{"compound": "alpha-GaCuO2", "system": "Cr atom occupying a Cu lattice site (CrCu), doped with 14.3% chromium", "method": "DFT (PBEsol)", "total spin moment per cell [Bohr magnetons]": 4.969, "highest spin magnetic moment among all atomic sites [Bohr magnetons]": 3.248}